Calculated properties

Q: What does r²SCAN give for CoRuP$_2$ (Pmn2$_1$)?
A: The shear modulus is 107 GPa and the Young's modulus is 274 GPa.

Task: estimate the r²SCAN+U result for Ni(BrO$_3$)$_2$ (nickel bromate) (P2$_1$).
Answer: shear modulus 20 GPa and Young's modulus 50 GPa

Task: estimate the r²SCAN result for Pd$_5$HgS (P4/mmm).
Answer: shear modulus 41 GPa and Young's modulus 113 GPa

Task: estimate the r²SCAN+U result for Nb$_2$VO$_4$ (Pbcn).
Answer: shear modulus 117 GPa and Young's modulus 288 GPa